DFT results

| formula | space group | functional | calculated VBM–CBM gap [eV] | expt. |
|---|---|---|---|---|
| OsKCl6 | R-3, rhombohedral | DFT-HSE06 | 2.15 | - |
| Fe10O11 | P-1 | DFT-HSE06 | 1.69 | - |
| Zn2VTi5 | I4/mmm, tetragonal | DFT-r2SCAN | 0.00 | - |
| Pt5Sb2 | C2/c, monoclinic | DFT-r2SCAN | 0.00 | - |
| Ca5Al2Sb6 | Pbam | DFT-HSE06 | 0.63 | optical gap = 0.65 eV (Ca5Ga2As6 type, optical absorption) |
| Cs2LiCl3 | C2/c | DFT-HSE06 | 6.46 | - |
| In4RuMg | I4/mcm, tetragonal | DFT-r2SCAN | 0.00 | - |
| Ga10Hf11 | I4/mmm, tetragonal | DFT-r2SCAN | 0.00 | - |
| InSbCl6 | P3 | DFT-HSE06 | 3.67 | - |
| RbRe2O2F9 | P2/c | DFT-HSE06 | 3.13 | - |
| TiP2O6F2 | P-3, trigonal | DFT-HSE06 | 4.98 | - |
| InYLa2N | P4/mmm, tetragonal | r2SCAN+rVV10 | 0.00 | - |